DFT results

We ran r2SCAN on a Zn atom (bonded to 4 O; 2.22 Å from the defect) at interstitial H (charge -1; as a hydroxyl; nearest metals Zn at 2.2 Å, In at 2.4 Å, Zn at 2.5 Å, In at 2.6 Å and Zn at 2.6 Å) in amorphous In-Zn oxide (In:Zn = 1:3) (remark: not checked against measurements; a learned potential made the glass; it may ionize in a larger cell; metals trap two of the electrons, and in HSE06 such forms are almost never as stable as charge +1; includes a lasting rearrangement of the glass; without the cell's charged background, about 0.2 eV higher per unit of positive charge; with the core hole its sign may differ) and found that its initial-state Zn 1s binding energy relative to the average for zinc in the defect-free film is -0.10 eV and its Zn 1s binding energy shift in the initial-state approximation, relative to the same atom without the defect is -0.02 eV. When a Zn atom (bonded to 4 O; 3.80 Å from the defect) at interstitial H (charge +1; as a hydroxyl; nearest metals Zn at 2.2 Å, Zn at 2.4 Å, Zn at 2.4 Å, Ga at 2.6 Å and Zn at 2.8 Å) in amorphous 1:3:6 indium-gallium-zinc oxide is calculated with r2SCAN (remark: not checked against measurements; a learned potential made the glass; includes a lasting rearrangement of the glass; without the cell's charged background, about 0.2 eV higher per unit of positive charge; with the core hole its sign may differ), the initial-state Zn 1s binding energy relative to the average for zinc in the defect-free film is -0.73 eV and the Zn 1s binding energy shift in the initial-state approximation, relative to the same atom without the defect is 0.00 eV. We ran r2SCAN on a Zn atom (with a share of the trapped electrons; neighbours O at 1.95, 1.98 and 2.13 Å; nearest metal In at 2.72 Å; 1.77 Å from the defect) at an O vacancy (charge 0; the missing O was bonded to 3 In and 1 Zn; nearest metals Zn at 1.8 Å, In at 2.1 Å, In at 2.6 Å, In at 2.7 Å and Ga at 3.1 Å) in amorphous 4:2:3 indium-gallium-zinc oxide (remark: not checked against measurements; a learned potential made the glass; with the core hole its sign may differ) and found that its initial-state Zn 1s binding energy relative to the average for zinc in the defect-free film is 0.56 eV and its Zn 1s binding energy shift in the initial-state approximation, relative to the same atom without the defect is 0.89 eV. We ran r2SCAN on a Zn atom (bonded to 4 O; 2.40 Å from the defect) at interstitial H (charge +1; as a hydroxyl; nearest metals Zn at 2.4 Å, In at 2.6 Å, In at 2.7 Å, Ga at 2.9 Å and In at 3.4 Å) in low-density non-crystalline InGaZnO<sub>4</sub> (mass density 5.53 g/cm³) (remark: not checked against measurements; a learned potential made the glass; includes a lasting rearrangement of the glass; without the cell's charged background, about 0.2 eV higher per unit of positive charge; with the core hole its sign may differ) and found that its initial-state Zn 1s binding energy relative to the average for zinc in the defect-free film is 0.44 eV and its Zn 1s binding energy shift in the initial-state approximation, relative to the same atom without the defect is -0.09 eV.